First-principles data

3C-silicon carbide, tungsten incorporated on the silicon sublattice, net charge +2 e / DFT (PBEsol) (remark: from a small supercell, whose images affect the defect strongly) / W–C distance to the 4 nearest C neighbors 1.96 Å / stretching force constant between tungsten and each of its 4 nearest carbon atoms 19.6 eV/Å²